Simulation summary

one Ar atom on a free-standing trigonal prismatic (1H) WSe2 monolayer with one top-plane Se atom removed, at the transition state for passing through by r2SCAN+rVV10 (remark: bonds of the sheet break open; new bonds form within the sheet) → harmonic wavenumber ν̃ of the highest-frequency guest mode (rigid membrane) 344 cm^-1, harmonic wavenumber ν̃ of the 2nd highest guest mode (rigid membrane) 208 cm^-1
isolated F atom on free-standing pristine single-layer 1H-WSe2, where it lands by r2SCAN+rVV10 (remark: within the noise) → harmonic wavenumber ν̃ of the 2nd highest guest mode (rigid membrane) 88 cm^-1, 3rd highest guest harmonic frequency in the rigid-membrane approximation 57 cm^-1
one B atom on free-standing 1H-MoS2 monolayer containing one O_S substitution in the upper S sublayer, where it lands from above by r2SCAN+rVV10 (remark: within the noise) → harmonic wavenumber ν̃ of the 2nd highest guest mode (rigid membrane) 86 cm^-1, 3rd highest guest harmonic frequency in the rigid-membrane approximation 74 cm^-1
one Se atom on free-standing graphene with a trivacancy, where it lands by r2SCAN+rVV10 → harmonic wavenumber ν̃ of the highest-frequency guest mode (rigid membrane) 295 cm^-1, harmonic wavenumber ν̃ of the 2nd highest guest mode (rigid membrane) 256 cm^-1, 3rd highest guest harmonic frequency in the rigid-membrane approximation 183 cm^-1